Relaxed structures from a DFT study of the In vacancy at the P core of the perfect 60° dislocation in InP (F-43m)

They can include metastable forms and reference structures, such as a clean host or a free molecule. Learned potentials proposed many of the starting structures, and made any amorphous part.

The defect in the dipole's cell (In287P288, charge +1), relaxed in r2SCAN:
575
Lattice="19.6787 -20.5315 -0.9592 23.5939 20.5315 0.4259 0 0 16.707" pbc="T T T"
P 16.409 -3.921 -0.311
In 18.778 -3.068 -0.172
P 23.907 -3.852 -0.09
In 26.321 -2.996 -0.07
P 21.703 -7.258 0.099
P 29.097 -7.181 0.129
In 24.105 -6.411 0.072
P 31.583 -3.566 0.089
P 21.534 -17.545 0.202
In 23.987 -16.669 0.191
P 24.148 -14.101 0.213
In 26.588 -13.255 0.225
P 19.385 -10.694 0.243
P 26.65 -10.67 0.183
In 21.778 -9.815 0.184
In 29.081 -9.79 0.214
In 16.885 -6.345 0.19
In 31.527 -6.219 0.188
P 11.353 -0.626 0.183
In 16.815 -16.696 0.268
P 16.96 -14.145 0.333
In 19.35 -13.247 0.252
P 14.552 -7.349 0.34
In 14.622 -9.875 0.362
In 34.22 -2.897 0.41
P 12.253 -10.753 0.561
In 11.955 -3.068 0.559
P 42.186 -0.474 0.578
In 37.478 0.424 0.616
In 9.816 -6.611 0.708
P 35.005 -0.419 0.694
P 7.409 -7.347 0.794
P 38.01 2.942 0.772
P 9.716 -4.114 0.944
In 5.4 -2.948 0.925
In 33.451 4.047 0.944
In 35.866 7.268 0.902
P 33.445 6.551 1.007
P 6.061 -0.462 1.104
In 1.375 0.449 1.09
In 8.583 0.355 1.115
P 31.093 3.168 1.07
In 31.02 10.666 1.123
P 9.22 2.876 1.185
In 28.659 7.335 1.181
P 28.623 9.86 1.217
In 11.788 3.613 1.29
P 11.782 6.259 1.261
P 26.309 6.408 1.307
In 14.198 7.217 1.318
P 14.222 9.831 1.254
P 21.501 9.806 1.342
In 16.663 10.674 1.323
In 23.9 10.683 1.309
P 23.975 13.241 1.348
P 16.75 13.257 1.326
In 26.368 14.141 1.302
P 16.85 2.952 1.447
In 26.436 3.862 1.358
P 19.121 6.385 1.381
In 21.527 7.244 1.37
In 19.202 14.089 1.368
P 19.445 16.65 1.435
P 26.587 16.69 1.387
In 21.911 17.537 1.437
P 14.9 -0.546 1.534
P 24.093 2.945 1.467
In 19.259 3.818 1.473
In 17.244 0.391 1.603
P 22.112 -0.473 1.694
P 29.315 -0.426 1.712
In 24.486 0.408 1.697
P 20.185 -3.858 1.929
In 15.531 -3.082 1.899
In 22.58 -3.007 1.942
In 31.421 0.844 2.026
P 27.672 -3.802 2.052
In 30.118 -2.899 2.111
P 18.09 -7.291 2.25
P 25.373 -7.242 2.171
In 20.459 -6.397 2.17
In 27.794 -6.376 2.196
P 17.947 -17.584 2.346
In 20.363 -16.67 2.292
P 20.531 -14.113 2.332
In 22.942 -13.234 2.296
P 22.995 -10.671 2.271
P 30.286 -10.714 2.314
In 18.187 -9.831 2.329
In 25.413 -9.814 2.258
P 32.746 -7.155 2.3
In 15.812 -13.251 2.426
P 15.809 -10.714 2.447
P 13.293 -4.094 2.436
In 13.393 -6.594 2.46
In 35.223 -6.388 2.452
P 35.419 -3.811 2.505
In 37.947 -3.003 2.571
In 11.049 -9.934 2.654
P 38.582 -0.493 2.693
In 41.034 0.418 2.664
P 11.022 -7.426 2.751
In 34.05 0.67 2.826
In 6.279 -6.468 2.897
In 36.956 3.898 2.876
P 6.312 -3.932 3.045
In 8.68 -3.164 3.046
P 34.56 3.149 3.011
P 37.023 6.421 2.974
In 32.262 7.351 3.111
P 2.496 -0.437 3.19
In 4.969 0.449 3.208
P 5.493 2.984 3.244
In 29.915 4.031 3.171
P 32.222 9.862 3.19
P 11.585 -1.137 3.267
P 9.475 -0.726 3.298
In 7.997 3.788 3.265
P 8.114 6.375 3.277
P 29.87 6.539 3.254
In 10.572 7.201 3.328
In 27.45 10.706 3.318
In 13.016 10.755 3.326
P 13.129 2.884 3.434
P 15.461 6.38 3.425
In 25.117 7.268 3.4
P 17.879 9.813 3.418
P 25.073 9.817 3.395
In 20.303 10.664 3.433
P 27.48 13.244 3.387
In 22.812 14.106 3.448
P 27.641 3.001 3.451
In 15.574 3.797 3.51
In 22.892 3.832 3.546
P 22.738 6.387 3.463
In 17.889 7.239 3.46
P 20.392 13.23 3.456
P 23.06 16.662 3.524
In 25.487 17.578 3.503
In 13.598 0.352 3.568
P 20.51 2.963 3.579
P 18.524 -0.465 3.739
P 25.74 -0.475 3.818
In 20.898 0.417 3.767
In 28.062 0.488 3.758
In 19.048 -2.993 4.046
P 16.706 -3.893 4.075
P 23.901 -3.849 4.056
In 26.317 -2.995 4.092
In 24.105 -6.406 4.24
P 21.703 -7.258 4.261
P 29.094 -7.177 4.303
In 16.92 -6.428 4.344
P 31.581 -3.565 4.264
P 21.522 -17.543 4.378
In 16.814 -16.69 4.441
In 23.972 -16.651 4.362
P 24.14 -14.087 4.386
In 19.35 -13.252 4.425
In 26.582 -13.246 4.39
P 19.382 -10.699 4.411
P 26.647 -10.662 4.354
In 21.776 -9.817 4.353
In 29.079 -9.787 4.383
In 31.526 -6.218 4.363
P 16.956 -14.136 4.508
In 14.646 -9.895 4.565
P 14.581 -7.372 4.556
In 12.067 -3.239 4.552
In 34.22 -2.896 4.583
P 12.257 -10.734 4.719
P 42.147 -0.472 4.753
In 37.487 0.424 4.792
In 9.833 -6.644 4.857
P 35.012 -0.42 4.872
P 7.421 -7.355 4.957
P 38.011 2.944 4.952
P 9.79 -4.149 5.053
In 33.452 4.052 5.121
In 35.865 7.283 5.072
In 5.379 -2.935 5.175
P 31.092 3.174 5.249
P 33.447 6.557 5.184
P 6.123 -0.449 5.313
In 1.313 0.458 5.256
In 31.026 10.659 5.294
In 8.659 0.431 5.397
P 9.239 2.938 5.391
P 11.784 6.299 5.444
In 28.667 7.337 5.358
P 14.225 9.845 5.432
P 28.628 9.862 5.392
In 11.806 3.679 5.492
In 26.45 3.87 5.536
P 26.317 6.415 5.484
In 14.208 7.236 5.495
In 21.531 7.249 5.549
P 21.502 9.811 5.523
In 16.667 10.682 5.501
In 23.901 10.687 5.492
P 23.976 13.244 5.534
P 16.751 13.263 5.505
In 19.203 14.092 5.549
In 26.37 14.142 5.495
P 16.858 2.959 5.63
P 24.107 2.957 5.645
P 19.123 6.392 5.56
P 19.447 16.652 5.618
P 26.575 16.694 5.605
In 21.916 17.533 5.629
P 14.891 -0.524 5.712
In 19.272 3.828 5.65
In 17.272 0.405 5.792
P 22.161 -0.465 5.882
P 29.312 -0.422 5.888
In 24.523 0.425 5.879
In 15.533 -3.015 6.132
In 22.672 -2.994 6.139
P 20.297 -3.855 6.157
P 27.66 -3.798 6.227
In 31.422 0.845 6.191
P 25.367 -7.234 6.346
In 30.11 -2.896 6.285
P 22.99 -10.661 6.448
In 25.41 -9.807 6.433
P 18.126 -7.299 6.429
In 20.497 -6.406 6.352
In 27.791 -6.373 6.372
P 17.944 -17.576 6.523
In 20.36 -16.662 6.47
P 20.528 -14.105 6.512
In 22.94 -13.225 6.475
P 30.283 -10.693 6.489
In 18.203 -9.843 6.507
P 32.744 -7.15 6.477
In 15.815 -13.252 6.614
In 35.222 -6.386 6.63
P 13.296 -4.03 6.611
P 15.821 -10.715 6.654
In 13.407 -6.557 6.657
P 35.413 -3.81 6.681
In 37.937 -3 6.746
In 11.069 -9.936 6.826
P 11.045 -7.426 6.912
P 38.58 -0.493 6.876
In 41.03 0.427 6.853
In 34.05 0.674 6.999
In 6.326 -6.46 7.069
In 36.954 3.91 7.052
P 37.02 6.437 7.149
P 6.441 -3.92 7.229
In 8.845 -3.207 7.209
P 34.56 3.155 7.189
P 2.431 -0.427 7.346
In 4.867 0.477 7.32
In 32.268 7.358 7.29
P 5.474 2.997 7.411
In 29.92 4.037 7.352
P 29.876 6.545 7.433
P 32.235 9.871 7.364
In 7.969 3.837 7.451
P 8.102 6.411 7.451
In 10.56 7.232 7.506
In 27.467 10.72 7.495
In 13.017 10.762 7.504
P 9.582 -0.741 7.575
P 13.139 2.889 7.612
P 27.646 3.006 7.632
P 15.464 6.396 7.603
P 22.747 6.397 7.64
In 17.895 7.248 7.64
In 25.127 7.278 7.577
P 17.882 9.821 7.597
P 25.089 9.828 7.572
In 20.307 10.67 7.614
P 20.395 13.234 7.637
P 27.518 13.26 7.567
In 22.815 14.11 7.634
In 15.582 3.821 7.691
In 22.904 3.843 7.723
P 23.071 16.665 7.721
In 25.504 17.575 7.725
In 13.745 0.381 7.784
P 20.522 2.973 7.756
P 18.561 -0.456 7.912
In 20.931 0.431 7.937
In 28.072 0.494 7.943
P 25.751 -0.471 8.007
P 16.792 -3.923 8.179
In 19.108 -2.972 8.238
P 23.913 -3.843 8.278
In 26.329 -2.991 8.289
In 24.114 -6.403 8.428
P 31.577 -3.561 8.44
In 23.97 -16.647 8.542
P 26.645 -10.649 8.532
In 21.78 -9.813 8.54
P 21.709 -7.252 8.459
P 29.093 -7.171 8.48
In 16.934 -6.459 8.518
In 31.524 -6.214 8.54
P 11.566 -0.83 8.54
P 21.521 -17.53 8.557
In 16.816 -16.688 8.623
P 24.141 -14.082 8.564
In 19.352 -13.243 8.609
In 26.578 -13.229 8.574
P 19.384 -10.687 8.604
In 29.079 -9.779 8.565
P 16.96 -14.135 8.692
In 14.64 -9.854 8.755
P 14.571 -7.322 8.768
In 12.23 -3.321 8.797
In 34.215 -2.893 8.76
P 12.26 -10.714 8.908
P 42.157 -0.469 8.935
In 9.883 -6.687 9.046
P 35.007 -0.417 9.047
In 37.481 0.429 8.97
P 7.456 -7.349 9.136
P 38.011 2.948 9.125
P 9.931 -4.189 9.235
In 33.456 4.062 9.301
In 35.87 7.299 9.254
In 5.533 -2.986 9.4
P 5.918 -0.432 9.437
P 31.097 3.183 9.431
P 33.453 6.568 9.365
In 8.318 0.444 9.461
In 1.329 0.472 9.455
P 9.174 2.901 9.537
In 28.671 7.343 9.536
In 31.041 10.664 9.471
In 11.751 3.679 9.64
P 11.764 6.302 9.606
P 14.22 9.841 9.609
P 28.641 9.869 9.57
In 26.447 3.872 9.716
P 19.132 6.403 9.737
P 26.32 6.418 9.663
In 14.197 7.231 9.674
In 21.54 7.258 9.726
P 21.514 9.819 9.701
In 16.663 10.679 9.68
In 23.915 10.695 9.67
P 16.747 13.261 9.682
P 23.999 13.253 9.712
In 19.198 14.09 9.726
In 26.397 14.152 9.673
P 16.869 2.978 9.805
P 24.104 2.956 9.825
In 19.281 3.84 9.827
P 19.431 16.652 9.793
P 26.679 16.698 9.799
In 21.89 17.541 9.8
P 14.991 -0.541 9.872
In 17.318 0.429 9.958
P 22.145 -0.465 10.072
P 29.32 -0.417 10.071
In 24.514 0.421 10.063
In 15.591 -3.121 10.21
In 22.631 -2.996 10.347
P 20.236 -3.847 10.397
P 27.672 -3.796 10.415
In 31.424 0.857 10.383
P 25.375 -7.235 10.531
In 20.481 -6.4 10.543
In 30.119 -2.892 10.468
P 22.997 -10.664 10.629
In 25.414 -9.807 10.618
P 18.102 -7.271 10.643
In 27.797 -6.371 10.554
P 17.947 -17.579 10.7
In 20.361 -16.659 10.654
P 20.532 -14.103 10.691
In 22.944 -13.227 10.656
P 30.284 -10.697 10.667
In 18.197 -9.82 10.7
P 32.742 -7.149 10.653
In 15.816 -13.24 10.791
P 15.817 -10.701 10.833
In 35.219 -6.385 10.806
P 11.507 -0.854 10.816
In 13.448 -6.414 10.893
P 35.409 -3.808 10.857
In 37.931 -2.997 10.924
In 11.086 -9.894 11.021
P 13.338 -3.888 10.997
In 41.03 0.425 11.03
P 11.097 -7.379 11.127
P 38.579 -0.491 11.051
In 6.359 -6.442 11.248
In 34.054 0.675 11.178
In 36.959 3.91 11.227
P 37.025 6.436 11.323
P 9.45 -0.679 11.436
P 34.566 3.155 11.364
P 6.715 -3.927 11.452
In 9.222 -3.214 11.463
P 2.455 -0.424 11.542
In 29.921 4.05 11.53
In 32.277 7.378 11.471
P 32.255 9.895 11.546
In 4.902 0.491 11.579
P 5.478 3.012 11.593
In 7.977 3.837 11.618
P 8.104 6.412 11.627
P 29.884 6.56 11.612
In 13.54 0.488 11.723
In 10.564 7.223 11.688
In 27.481 10.727 11.674
In 13.015 10.763 11.682
P 27.55 13.27 11.741
P 13.111 2.996 11.756
P 27.649 3.012 11.809
P 15.466 6.398 11.779
P 22.745 6.392 11.818
In 17.895 7.246 11.818
In 25.126 7.279 11.756
P 17.883 9.819 11.774
P 25.1 9.832 11.75
In 20.307 10.668 11.789
P 20.395 13.233 11.81
In 22.814 14.111 11.802
P 20.508 2.961 11.936
In 15.583 3.822 11.869
In 22.892 3.836 11.902
P 23.056 16.668 11.876
In 25.479 17.583 11.855
P 18.518 -0.461 12.099
In 20.9 0.418 12.132
In 28.07 0.498 12.12
P 25.75 -0.47 12.186
P 16.614 -3.876 12.465
P 23.911 -3.847 12.457
In 18.978 -2.976 12.478
In 26.326 -2.99 12.466
P 21.711 -7.259 12.633
In 24.113 -6.406 12.607
P 31.582 -3.563 12.62
P 21.524 -17.535 12.736
In 23.974 -16.646 12.73
P 24.144 -14.084 12.746
P 26.649 -10.66 12.713
In 21.782 -9.818 12.717
In 29.082 -9.786 12.745
P 29.096 -7.177 12.661
In 16.897 -6.404 12.741
In 31.526 -6.216 12.719
In 16.818 -16.694 12.798
In 19.353 -13.244 12.787
In 26.585 -13.243 12.759
P 19.386 -10.689 12.78
P 16.963 -14.143 12.862
In 14.634 -9.858 12.939
In 34.218 -2.894 12.94
P 14.553 -7.327 12.973
P 12.259 -10.732 13.088
P 42.155 -0.469 13.114
In 37.486 0.427 13.149
P 35.012 -0.419 13.225
P 7.503 -7.288 13.322
In 9.928 -6.583 13.255
P 38.012 2.946 13.302
In 14.364 -3.011 13.415
In 5.461 -2.947 13.431
In 35.87 7.285 13.427
In 33.454 4.055 13.474
P 33.45 6.56 13.54
P 6.143 -0.441 13.595
In 1.326 0.466 13.636
In 8.66 0.458 13.607
P 31.095 3.174 13.601
P 10.43 -4.089 13.68
P 9.24 2.961 13.704
In 28.679 7.364 13.712
P 28.667 9.895 13.748
In 31.071 10.71 13.652
P 11.782 6.313 13.797
P 26.328 6.427 13.838
P 14.224 9.847 13.785
In 23.902 10.683 13.841
In 26.388 14.149 13.83
P 14.642 -0.491 13.856
In 11.807 3.697 13.864
In 26.446 3.879 13.89
P 19.107 6.353 13.913
In 14.209 7.239 13.854
In 21.515 7.228 13.903
P 21.502 9.796 13.874
In 16.665 10.682 13.856
P 23.99 13.244 13.878
P 16.748 13.263 13.857
In 19.198 14.092 13.899
P 26.636 16.701 13.912
P 16.808 2.886 13.978
P 24.104 2.956 14
In 19.227 3.775 14.006
P 19.433 16.654 13.966
In 21.895 17.54 13.97
In 17.123 0.293 14.1
P 22.141 -0.47 14.245
P 29.314 -0.423 14.246
In 24.509 0.421 14.239
In 22.613 -3.001 14.514
P 20.227 -3.86 14.556
P 27.671 -3.801 14.589
In 30.117 -2.896 14.644
In 31.422 0.846 14.551
P 25.375 -7.242 14.708
In 20.471 -6.41 14.708
In 27.795 -6.376 14.731
In 20.363 -16.665 14.832
In 22.945 -13.231 14.837
P 22.997 -10.668 14.808
P 30.286 -10.704 14.848
In 25.415 -9.814 14.795
P 18.099 -7.277 14.822
P 32.745 -7.152 14.832
P 12.425 -4.028 14.764
P 17.948 -17.581 14.879
P 20.532 -14.109 14.868
In 18.196 -9.817 14.87
In 15.817 -13.262 14.961
P 15.828 -10.729 14.993
In 13.275 -6.492 15.031
In 35.222 -6.387 14.984
P 35.414 -3.81 15.036
In 37.939 -2.999 15.102
In 11.046 -9.988 15.2
P 38.584 -0.492 15.231
In 41.037 0.421 15.213
P 10.983 -7.493 15.332
In 6.314 -6.459 15.419
In 34.051 0.671 15.352
In 36.956 3.904 15.404
P 6.438 -3.922 15.518
In 8.834 -3.201 15.512
P 34.562 3.151 15.539
P 37.022 6.428 15.5
In 32.254 7.342 15.644
P 9.499 -0.724 15.693
P 2.506 -0.434 15.692
In 4.983 0.451 15.697
In 29.912 4.028 15.702
P 32.211 9.851 15.728
P 5.497 2.989 15.762
In 7.995 3.805 15.808
P 8.114 6.389 15.808
P 29.864 6.535 15.787
In 27.462 10.714 15.844
P 13.14 2.838 15.945
In 10.57 7.215 15.878
In 25.113 7.266 15.928
P 17.878 9.808 15.947
P 25.083 9.818 15.922
In 13.017 10.758 15.861
P 27.51 13.255 15.909
P 27.638 3 15.983
In 15.554 3.786 16.04
P 15.459 6.372 15.953
P 22.733 6.375 15.992
In 17.886 7.232 15.99
In 20.302 10.662 15.961
P 20.392 13.228 15.982
In 22.812 14.108 15.971
P 23.063 16.664 16.042
In 25.491 17.583 16.008
In 13.56 0.243 16.062
P 20.489 2.934 16.109
In 22.873 3.815 16.074
P 18.442 -0.501 16.233
In 20.832 0.376 16.276
In 28.064 0.488 16.295
P 25.743 -0.477 16.359
